Simulation summary

PBEsol predicts that ScTi3N4 (P63/mmc) has a wavenumber of the lowest-lying optical phonon at the Brillouin zone centre (negative if imaginary) of 88.35 cm^-1.

PET-MAD-S 1.6 (machine-learned potential) gives Ba4Mg3Zn (P4/mmm) a wavenumber of the lowest-lying optical phonon at the Brillouin zone centre (negative if imaginary) of 37.16 cm^-1.

MACE-MPA-0 (machine-learned potential) gives BiLaO3 (C2/m) a wavenumber of the lowest-lying optical phonon at the Brillouin zone centre (negative if imaginary) of -103.0 cm^-1.

EAM (force field) predicts that CuCo (Pmma) has a wavenumber of the lowest-lying optical phonon at the Brillouin zone centre (negative if imaginary) of 117.4 cm^-1.

PBEsol gives Cu2Ga2Sn (P-3m1) a wavenumber of the lowest-lying optical phonon at the Brillouin zone centre (negative if imaginary) of 70.59 cm^-1.

HSE06+D3 gives CO2 (Pnma) (remark: doubtful: two programs disagree under rVV10) a wavenumber of the lowest-lying optical phonon at the Brillouin zone centre (negative if imaginary) of 40.16 cm^-1.

PET-OMat-S (machine-learned potential) gives LiNiPdSc (F-43m) a wavenumber of the lowest-lying optical phonon at the Brillouin zone centre (negative if imaginary) of 123.7 cm^-1.

r²SCAN+D3(BJ) predicts that C2H2N6O4 (P21/c) (at 4.5 GPa) has a wavenumber of the lowest-lying optical phonon at the Brillouin zone centre (negative if imaginary) of 48.70 cm^-1.

HSE06 gives AlMnNb6 (Pm-3) a wavenumber of the lowest-lying optical phonon at the Brillouin zone centre (negative if imaginary) of 124.8 cm^-1.

rev-vdW-DF2 predicts that Ge2S3Se (Pm) has a wavenumber of the lowest-lying optical phonon at the Brillouin zone centre (negative if imaginary) of 90.51 cm^-1.

optPBE-vdW predicts that Au2CoSn (Fm-3m) (remark: not the ground state) has a wavenumber of the lowest-lying optical phonon at the Brillouin zone centre (negative if imaginary) of 77.42 cm^-1.

MACE-MPA-0 (machine-learned potential) gives Sc2InGa2N5 (R3m) a wavenumber of the lowest-lying optical phonon at the Brillouin zone centre (negative if imaginary) of -97.36 cm^-1.

MACE-MPA-0 (machine-learned potential) predicts that AlMn2 (I4/mmm) has a wavenumber of the lowest-lying optical phonon at the Brillouin zone centre (negative if imaginary) of 156.4 cm^-1.

PBEsol gives InSnSb (F-43m) a wavenumber of the lowest-lying optical phonon at the Brillouin zone centre (negative if imaginary) of 56.09 cm^-1.

MACE-MPA-0 (machine-learned potential) predicts that B3Nb2V2 (C2/m) has a wavenumber of the lowest-lying optical phonon at the Brillouin zone centre (negative if imaginary) of 160.6 cm^-1.

r²SCAN+D3(BJ) predicts that C12H24MnN6O2S4 (P21/c) (at 4 GPa) has a wavenumber of the lowest-lying optical phonon at the Brillouin zone centre (negative if imaginary) of 46.47 cm^-1.

PET-OMat-S (machine-learned potential) gives Hg2PbSiAs4 (I-42m) a wavenumber of the lowest-lying optical phonon at the Brillouin zone centre (negative if imaginary) of 18.95 cm^-1.

rev-vdW-DF2 predicts that ClScTe (Pmmn) has a wavenumber of the lowest-lying optical phonon at the Brillouin zone centre (negative if imaginary) of 54.66 cm^-1.

r2SCAN predicts that Hf6N6S2Te (P-31m) has a wavenumber of the lowest-lying optical phonon at the Brillouin zone centre (negative if imaginary) of 30.67 cm^-1.

PBEsol gives Mg6Rh2Pt (P-3m1) a wavenumber of the lowest-lying optical phonon at the Brillouin zone centre (negative if imaginary) of 68.66 cm^-1, a R(589 nm) of 53.92 %, an optical constant n at 589 nm of 2.408, a k (589 nm) of 3.048 and a k (193 nm) of 1.552.

GFN1-xTB (tight binding) predicts that a two-dimensional (2D) nanosheet of MoS3SeW (-2% uniaxial strain in its plane, at right angles to a shortest lattice vector) has a wavenumber of the lowest-lying optical phonon at the Brillouin zone centre (negative if imaginary) of 105.4 cm^-1.

SevenNet-0 (machine-learned potential) predicts that Mg2YbWO6 (R3) has a wavenumber of the lowest-lying optical phonon at the Brillouin zone centre (negative if imaginary) of 118.6 cm^-1.

PBEsol predicts that O4SiZr (Pmmm) (on the lattice of GeSiO4) has a wavenumber of the lowest-lying optical phonon at the Brillouin zone centre (negative if imaginary) of -363.9 cm^-1, a mean clamped-ion dielectric constant of 4.562 and a directionally averaged long-wavelength refractive index of 2.136. As measured, unstrained O4SiZr (phase not stated) has an electronic permittivity of 3.8 (from refractive index squared). As measured, unstrained O4SiZr (zircon, I41/amd) has a refractive index of 2 (rounded to one decimal, opacifier crystals in glaze).

HSE06 gives GeIrTi (P-6m2) a wavenumber of the lowest-lying optical phonon at the Brillouin zone centre (negative if imaginary) of 114.1 cm^-1.

PET-MAD-S 1.6 (machine-learned potential) gives F5LaSr (C2/c) a wavenumber of the lowest-lying optical phonon at the Brillouin zone centre (negative if imaginary) of -58.04 cm^-1.

PET-MAD-S 1.6 (machine-learned potential) gives AgAuLi2Sb4 (P1) a wavenumber of the lowest-lying optical phonon at the Brillouin zone centre (negative if imaginary) of 26.47 cm^-1.

PET-OMat-S (machine-learned potential) gives AuMoPt (Cmmm) a wavenumber of the lowest-lying optical phonon at the Brillouin zone centre (negative if imaginary) of -110.8 cm^-1.

PET-OMAD-S+D3(BJ) (machine-learned potential) predicts that Al2Mg2Se3Te2 (P-3m1) has a wavenumber of the lowest-lying optical phonon at the Brillouin zone centre (negative if imaginary) of 32.46 cm^-1.

rVV10 predicts that C28H20N2O4 (C2/c) (at 3 GPa) has a wavenumber of the lowest-lying optical phonon at the Brillouin zone centre (negative if imaginary) of 46.19 cm^-1.

PET-OMat-S (machine-learned potential) gives Al2MoRhRu2 (P4mm) a wavenumber of the lowest-lying optical phonon at the Brillouin zone centre (negative if imaginary) of 117.3 cm^-1.

r2SCAN gives NaUO4 (R-3m) (+3.6% biaxial strain in the (0001) plane, other dimensions held) a wavenumber of the lowest-lying optical phonon at the Brillouin zone centre (negative if imaginary) of 95.56 cm^-1.

PET-OMat-S (machine-learned potential) gives Al4CuNiRu2 (P4mm) a wavenumber of the lowest-lying optical phonon at the Brillouin zone centre (negative if imaginary) of 97.79 cm^-1.